We ran r2SCAN+rVV10 on La8P3Te3S (#166) and found that its states at Fermi level with spin-orbit coupling is 0.47 per eV per atom.
We ran r2SCAN+rVV10 on C15 KBi2 and found that its states at Fermi level with spin-orbit coupling is 0.35 per eV per atom.
We ran r2SCAN on Y2Pd4AlSn (#164) and found that its states at Fermi level with spin-orbit coupling is 0.57 per eV per atom.
When Hf2Ni3P3 (#62) is calculated with r2SCAN, the states at Fermi level with spin-orbit coupling is 0.43 per eV per atom and the cohesive energy with spin-orbit coupling is 5.55 eV/atom.
When SrAcOsO6 (#163) is calculated with r2SCAN, the states at Fermi level with spin-orbit coupling is 0.45 per eV per atom.
When Hf2ZrRh3 (#123) is calculated with r2SCAN, the states at Fermi level with spin-orbit coupling is 0.81 per eV per atom and the cohesive energy with spin-orbit coupling is 6.43 eV/atom.
When HfIrAl (Pnma) is calculated with r2SCAN, the states at Fermi level with spin-orbit coupling is 0.44 per eV per atom and the cohesive energy with spin-orbit coupling is 6.35 eV/atom.
We ran r2SCAN on Sc2Co3Pt (#194) and found that its states at Fermi level with spin-orbit coupling is 0.50 per eV per atom and its cohesive energy with spin-orbit coupling is 5.07 eV/atom.
We ran r2SCAN on VCoIr6 (#123) and found that its states at Fermi level with spin-orbit coupling is 0.83 per eV per atom and its cohesive energy with spin-orbit coupling is 6.20 eV/atom.
When VSbO2 (#12) is calculated with r2SCAN+U, the states at Fermi level with spin-orbit coupling is 0.29 per eV per atom.
We ran r2SCAN+rVV10 on HgSe (Pm-3n) and found that its states at Fermi level with spin-orbit coupling is 0.00 per eV per atom.
When TiIr6Ga5 (#71) is calculated with r2SCAN, the states at Fermi level with spin-orbit coupling is 0.28 per eV per atom.
When Y2Sn3 (#2) is calculated with r2SCAN, the states at Fermi level with spin-orbit coupling is 0.47 per eV per atom.
When ZrTa14W (#65) is calculated with r2SCAN, the states at Fermi level with spin-orbit coupling is 1.29 per eV per atom and the cohesive energy with spin-orbit coupling is 7.37 eV/atom.
When La6RhBi2 (P-62m) is calculated with r2SCAN+rVV10, the states at Fermi level with spin-orbit coupling is 0.82 per eV per atom.
We ran r2SCAN on Zr2NiAu (#38) and found that its states at Fermi level with spin-orbit coupling is 0.81 per eV per atom.